DFT results

tetragonal Lu₃ScSb₂ in P-4m2 by phonons alone in r2SCAN, at 300 K -> electronic mean free path ℓ at T = 300 K calculated with r²SCAN 4.8 nm
trigonal Sc₃N₂S in P-3m1 by phonons alone in r2SCAN, at 300 K -> electronic mean free path ℓ at T = 300 K calculated with r²SCAN 13.2 nm
CaW2Al4 in I4/mmm by phonons alone in r2SCAN, at 300 K -> electronic mean free path ℓ at T = 300 K calculated with r²SCAN 8.4 nm
rhombohedral Mg₃Rh₃Pb in R-3m by phonons alone in r2SCAN, at 300 K -> electronic mean free path ℓ at T = 300 K calculated with r²SCAN 36.6 nm
hexagonal Li₇MgB₇ in P-6m2 by phonons alone in r2SCAN, at 300 K -> electronic mean free path ℓ at T = 300 K calculated with r²SCAN 17.8 nm
cubic BaCaRh₂H₆ in Fm-3m by phonons alone in r2SCAN, at 300 K -> electronic mean free path ℓ at T = 300 K calculated with r²SCAN 30.1 nm
trigonal Zr₃TiPb₂C₂ in P3m1 by phonons alone in r2SCAN, at 300 K -> electronic mean free path ℓ at T = 300 K calculated with r²SCAN 7.1 nm
CaNbB4 in P6/mmm by phonons alone in r2SCAN, at 300 K -> electronic mean free path ℓ at T = 300 K calculated with r²SCAN 4.8 nm
cubic LuAg₂In in Fm-3m by phonons alone in r2SCAN, at 300 K -> electronic mean free path ℓ at T = 300 K calculated with r²SCAN 9.2 nm
cubic La₃AsBr₃ in Pm-3m by phonons alone in r2SCAN, at 300 K -> electronic mean free path ℓ at T = 300 K calculated with r²SCAN 5.4 nm
tetragonal Rb₂K₅BH₄ in I-4m2 by phonons alone in r2SCAN, at 300 K -> electronic mean free path ℓ at T = 300 K calculated with r²SCAN 24.9 nm
hexagonal Ni₂HfSb in P6₃/mmc by phonons alone in r2SCAN, at 300 K -> electronic mean free path ℓ at T = 300 K calculated with r²SCAN 4.4 nm